Computed values

[HSE06 hybrid DFT] ZrCuSn in P63mc: bulk modulus = 115 GPa
[r2SCAN meta-GGA] NiSn in P63/mmc, +0.75% uniaxial deformation along [0001] (remark: without LO-TO splitting): highest zone-center phonon = 251 cm⁻¹
[MACE-MPA-0 (machine-learned potential)] Ti5Ir in Cmmm: bulk modulus = 142 GPa
[PET-MAD-S 1.6 (machine-learned potential)] Ti2S in P-3m1: formation energy = -1.15 eV per atom
[SCAN] Rh in I4/mmm: density of states within about 0.2 eV of the Fermi level = 1.345 states/eV per atom, mean Fermi velocity = 5.798 10⁵ m/s
[DFT (PBEsol)] Co4Zn in I4/m, pressurized to 12 GPa (remark: without LO-TO splitting): highest zone-center phonon = 302 cm⁻¹
[WC] MgZn3Se4 in P-43m: volume = 24.0 Å³ per atom
[PET-OMAD-S (machine-learned potential)] IrAgCu3 in Cm, +3.6% isotropic strain within the (001) plane: lowest optical phonon at the zone centre (negative if imaginary) = 51.32 cm⁻¹
[CAM-B3LYP] CaS3 in P-421m: volume = 21.3 Å³ per atom
[DFT (PBEsol)] BaPt in R-3m (remark: doubtful): lowest optical phonon at the zone centre (negative if imaginary) = 56.68 cm⁻¹, resistivity from phonons at 300 K (in the basal plane) = 67.77 μΩ cm, resistivity from phonons at 300 K (along c) = 31.82 μΩ cm, electron-phonon coupling constant λ = 0.268, electrons' mean free path at 300 K = 12.05 nm
[HSE06 hybrid DFT] Cs2HfCl4Br2 in C2/m: computed band gap = 5.04 eV
[DFT (PBEsol)] Mg3Zn3GeS8 in C2/m: formation energy = -0.87 eV per atom